Calculated properties

GGA-PBEsol predicts that Ag2PbO2 (C2/c) has an average high-frequency dielectric constant of 8.292 and a mean long-wavelength refractive index of 2.880.
r²SCAN+D4 predicts that Ca2AsN3 (Cmc21) has an average high-frequency dielectric constant of 4.589 and a mean long-wavelength refractive index of 2.142.
GGA-PBEsol gives SrCaSc2P2O2 (Pm) an average high-frequency dielectric constant of 6.417 and a mean long-wavelength refractive index of 2.533.
EV93 gives Cd2HgZn3Te6 (P3m1) (remark: doubtful) an average high-frequency dielectric constant of 8.616 and a mean long-wavelength refractive index of 2.935.
GGA-PBEsol gives MgCdAs4 (P2221) (2 + 2 superlattice) (remark: doubtful) an average high-frequency dielectric constant of 13.34, a lattice thermal conductivity at 300 K, averaged over x, y and z of 2.515 W/mK, an isotropic average of the lattice thermal conductivity tensor at 300 K in the absence of isotopic disorder of 2.530 W/mK and a mean long-wavelength refractive index of 3.653.
r²SCAN predicts that CaS3 (Aea2) ((001) biaxial strain, ε = -2.25%) (remark: doubtful) has an average high-frequency dielectric constant of 5.604 and a mean long-wavelength refractive index of 2.367.
GGA-PBEsol predicts that SrBe2PAs (I4mm) (remark: doubtful) has an average high-frequency dielectric constant of 13.96, a lattice thermal conductivity at 300 K, averaged over x, y and z of 5.200 W/mK, a κ_lat ⊥ c at 300 K of 6.206 W/mK, a lattice contribution to the c-axis thermal conductivity at 300 K of 3.188 W/mK, an isotropic average of the lattice thermal conductivity tensor at 300 K in the absence of isotopic disorder of 5.212 W/mK and a mean long-wavelength refractive index of 3.736.
GGA-PBEsol gives Zn4SSeTe2 (Amm2) (remark: doubtful) an average high-frequency dielectric constant of 8.128 and a mean long-wavelength refractive index of 2.851.